DFT (PBE) predicts that YTaO4 in P-4m2 (remark: doubtful) has a CBM effective mass of 0.68 m₀.
DFT (PBEsol) gives Zn3SeTe2 in P3m1 (under biaxial strain of +1% in the (0001) plane) a CBM effective mass of 0.09 m₀.
r²SCAN+rVV10 predicts that magnesium cobaltite in Pmmn has a CBM effective mass of 1.13 m₀.
DFT (r2SCAN) predicts that ordered W0.75Mo0.25Se2 in Imm2 (under uniaxial strain of +3% in the [001] direction) has a CBM effective mass of 0.66 m₀.